First-principles data

TaMo2S3Se3 (Cm), neutral Se interstitial, 27-atom cell / vdW-DF3-opt2 / DOS within ~0.4 eV of E_F: 0.238 states/eV per atom
Ga2MnO8W (Cmmm), Hg on the Ga site (Hg_Ga), 1-in-8 replacement / DFT (PBEsol) / maximum spin magnetic moment on a single atom: 2.436 μB
Hf2Ta2S3Se5 (Pm) / r²SCAN+D3(BJ) / formation enthalpy: -1.33 eV per atom
Cd2CuGaS4 (Cm), (010) facet, 7.8 Å thick film / DFT (PBEsol) / ionisation energy: 5.21 eV
F6FeY (Fm-3m), (001) facet, 12.3 Å thick film / HSE06 hybrid DFT / magnetization M: 0.62 μ_B/atom
SiTa2 (I4/mcm), Li on the Ta site (Li_Ta), 1-in-16 replacement / HSE06 hybrid DFT / DOS within ~0.4 eV of E_F: 0.412 states/eV per atom
Heusler Cu2InY, (110) facet, 6.9 Å thick film / r2SCAN meta-GGA / mean NN distance: 2.770 Å / film thickness t from the outermost nuclear positions: 4.848 Å / shortest interatomic distance: 2.756 Å
MoNbS8W2 (Pmm2), neutral vacant S site (Va_S) (site 3 of 4), 24-site supercell / r²SCAN+D3(BJ) / DOS within ~0.4 eV of E_F: 0.168 states/eV per atom
Ca2Au2MgZn3Ga2 (C2) / PET-MAD-S 1.6 (machine-learned potential) / formation enthalpy: -0.50 eV per atom
CdHg2SeTe2 (Imm2) / DFT (PBEsol) / formation enthalpy: -0.25 eV per atom
Tl2PtCl4Br2 (I4/mmm), (101) surface, 17.1 Å film / r2SCAN meta-GGA / surface energy σ: 0.08 J/m^2
rutile O2V (P42/mnm), S on the O site (S_O), 1-in-16 replacement / DFT (PBEsol) / DOS within ~0.4 eV of E_F: 0.540 states/eV per atom / spin polarization near the Fermi level: 65.43 % / total spin moment per cell: 7.767 μB / maximum spin magnetic moment on a single atom: 0.929 μB
AgSScSe2Sr (Cmcm), (110) facet, 7.7 Å thick film / r2SCAN meta-GGA / ionisation energy: 5.06 eV
YHfCoAs2 (P63mc) / DFT (PBEsol) (remark: without LO-TO splitting) / ω_max(Γ): 265 cm^-1
SbSe4Ti (C2/m), sheet, 2 monolayers / rVV10 / work function Φ: 5.80 eV
Ta4W, (100) film, parent-cubic {210} orientation, thickness of about 7 Å, with replacement of the outermost tantalum by niobium / HSE06 hybrid DFT / DOS within ~0.2 eV of E_F: 0.701 states/eV per atom